DFT results

Zr3WN6 [Cmc21] was studied in r²SCAN0, where its calculated band gap equals 3.60 eV.
C4H10N2S4 [P21/c] was studied in vdW-DF3-opt2, where its lowest optical phonon at the zone centre (negative if imaginary) equals 38.02 cm⁻¹.
Within rMS-RPBEl, TiAl2 [I41/amd] ((001) biaxial strain, ε∥ = +1.5%, ε⊥ = 0) is found to have a density of states within about 0.4 eV of the Fermi level of 0.445 states/eV per atom.
CaH2F4 [Fddd] was studied in PET-MAD-S 1.6 (machine-learned potential), where its bulk modulus equals 63 GPa.
K2H4FeS2O10 [P-1] was studied in GGA-PBEsol, where its volume equals 11.7 Å³ per atom.
Hf2SiGeO8 [I-4m2] was studied in HSE, where its calculated band gap equals 6.97 eV.
Within PET-OMat-S (machine-learned potential), InAlN2 [P-3m1] is found to have a formation energy of -0.43 eV per atom.
LaCdIn2Al4 [P4/mmm] (-1.5% uniaxial strain along [110]) was studied in HSE12s, where its density of states within about 0.2 eV of the Fermi level equals 0.304 states/eV per atom.
Within GGA-PBEsol, Co2Cu3Au3 [P2/m] is found to have a density of states within about 0.2 eV of the Fermi level of 0.780 states/eV per atom, a spin polarisation near the Fermi level of -61.64 % and a largest spin moment on one atom of 1.693 μB.
Within GGA-PBEsol, Pd2AuCoSn4 [P-3m1] (remark: without LO-TO splitting) is found to have a highest zone-center phonon frequency of 242 cm⁻¹.
Within GGA-PBEsol, BeMg2Te3 [Cmc21] is found to have a volume of 29.2 Å³ per atom.
As measured, unstrained La2O3 (hexagonal, P-3m1) has a static permittivity of 30. A-type lanthana (ε = +2% along [11-20], all other strain components zero) was studied in GGA-PBEsol, where its static dielectric constant equals 29.3.